{"compound": "InGaSbP", "space_group": "I212121, no. 24", "method": "PET-MAD-S 1.6 (machine-learned potential)", "E_form [eV/atom]": -0.3}
{"compound": "Ga4PSb3", "space_group": "Amm2", "method": "PET-OMAD-S (machine-learned potential)", "E_form [eV/atom]": -0.1}
{"compound": "BiSbSe3", "space_group": "R3m, no. 160", "method": "r2SCAN+D3(BJ)", "E_form [eV/atom]": -0.4}
{"compound": "ZrTiSi2", "space_group": "Pmn21", "method": "r2SCAN", "remark": "doubtful: it includes the strain energy of another functional's geometry", "E_form [eV/atom]": -0.9}
{"compound": "SiGe", "space_group": "R-3m", "method": "WC", "remark": "doubtful: it includes the strain energy of another functional's geometry", "E_form [eV/atom]": 0.0}
{"compound": "indium sesquioxide", "space_group": "P21/m, no. 11", "method": "SevenNet-0 (machine-learned potential)", "E_form [eV/atom]": -1.5, "observed": "In2O3 (Ia-3): formation enthalpy -934.5 kJ/mol, or -1.9371 eV/atom"}
{"compound": "CdSnTe3", "space_group": "R3m", "method": "PET-OMat-S (machine-learned potential)", "E_form [eV/atom]": -0.2}
{"compound": "NbW2S6", "space_group": "Cm, no. 8", "method": "rVV10", "E_form [eV/atom]": -1.0}